{"formula": "SiH(NMe2)3 adsorbed on β-Si3N4(0001) with 6.0 F and 6.0 NH per nm²", "case": "molecular adsorption, coverage 0.67 nm⁻²", "xc": "RPBE-D3//r2SCAN+rVV10", "remark": "not checked against measurements", "adsorption energy, defined as E(adsorbate/surface) − E(surface) − E(free adsorbate) [eV]": -0.62}
{"formula": "pyrrole adsorbed on α-quartz SiO2(0001) with 9.7 geminal silanols per nm²", "case": "molecular adsorption, coverage 0.70 nm⁻²", "xc": "rev-vdW-DF2//r2SCAN+rVV10", "remark": "the same calculation in r2SCAN+rVV10 missed its lab check", "adsorption energy, defined as E(adsorbate/surface) − E(surface) − E(free adsorbate) [eV]": -0.43}
{"formula": "AlMe2(OiPr) adsorbed on TiN(111), with a full layer of NH in the places of the next N", "case": "coverage 1.08 per nm², intact", "xc": "rev-vdW-DF2", "remark": "not checked against measurements; an idealized termination; counts from the monomer, though the vapour can be largely dimers", "adsorption energy, defined as E(adsorbate/surface) − E(surface) − E(free adsorbate) [eV]": -1.17}
{"formula": "HexSH adsorbed on Si(100)-(2×1), with one H on each dimer atom", "case": "molecular adsorption, coverage 0.85 nm⁻²", "xc": "HSE06-D3//r2SCAN+rVV10", "remark": "not checked against measurements", "adsorption energy, defined as E(adsorbate/surface) − E(surface) − E(free adsorbate) [eV]": -0.57}
{"formula": "HCOOH on the rutile TiO₂ (110) surface, bare", "case": "molecular adsorption, coverage 0.87 nm⁻²", "xc": "ωB97M-V//r2SCAN+rVV10", "remark": "depends on the slab's thickness; at best metastable, as a reacted form is lower in r2SCAN+rVV10", "adsorption energy, defined as E(adsorbate/surface) − E(surface) − E(free adsorbate) [eV]": -1.39}
{"formula": "1-dimethylamino-2-propanol adsorbed on bare Cu(111)", "case": "molecular adsorption, coverage 1.14 nm⁻²", "xc": "vdW-DF2", "remark": "the same calculation in r2SCAN+rVV10 missed its lab check", "adsorption energy, defined as E(adsorbate/surface) − E(surface) − E(free adsorbate) [eV]": -0.57}
{"formula": "iPrOH adsorbed on bare Co(0001)", "case": "molecular adsorption, coverage 1.19 nm⁻²", "xc": "rev-vdW-DF2", "remark": "the same calculation in r2SCAN+rVV10 missed its lab check", "adsorption energy, defined as E(adsorbate/surface) − E(surface) − E(free adsorbate) [eV]": -0.70}
{"formula": "H₂O on 4H-polytype SiC(0001̄) whose top C atoms each carry one H", "case": "molecular adsorption, coverage 1.02 nm⁻²", "xc": "ωB97M-V//r2SCAN+rVV10", "remark": "not checked against measurements", "adsorption energy, defined as E(adsorbate/surface) − E(surface) − E(free adsorbate) [eV]": -0.15}
{"formula": "SiH(NMe2)3 adsorbed on bare Si0.5Ge0.5(100), with buckled dimers (p(2×2))", "case": "coverage 0.82 per nm², intact", "xc": "r2SCAN+rVV10", "remark": "this method missed its lab check; one random arrangement of the alloy", "adsorption energy, defined as E(adsorbate/surface) − E(surface) − E(free adsorbate) [eV]": -1.73}
{"formula": "SiI₃N(C(CH₃)(NCH(CH₃)₂))(CH(CH₃)₂) adsorbed on the Si-terminated NiSi₂(111) surface", "xc": "rev-vdW-DF2", "remark": "this method missed its lab check; a lower, chelated state may have been missed", "energy of adsorption (negative = exothermic) [eV]": -0.31, "formation energy with respect to gaseous CH₄, NH₃, SiH₄, HI and H₂ [eV]": 3.77}
{"formula": "atomic Cl on the hydroxylated monoclinic ZrO₂(1̄11) surface carrying 4.5 bridging OH groups per nm²", "case": "coverage of 0.75 × 10¹⁴ cm⁻²", "xc": "ωB97M-V//r2SCAN+rVV10", "remark": "not checked against measurements", "adsorption energy, defined as E(adsorbate/surface) − E(surface) − E(free adsorbate) [eV]": -1.22, "adsorption energy with respect to 1/2 Cl₂(g) [eV]": 0.03}
{"formula": "atomic O adsorbed on fluorinated wurtzite ZnO(0001), with 5.6 bridging F per nm²", "case": "coverage of 0.92 × 10¹⁴ cm⁻²", "xc": "HSE06-D3//r2SCAN+rVV10", "remark": "not checked against measurements; the slab has an unscreened polarization field; a bond of the surface opens", "adsorption energy, defined as E(adsorbate/surface) − E(surface) − E(free adsorbate) [eV]": -1.86, "adsorption energy with respect to 1/2 O₂(g) [eV]": 0.86}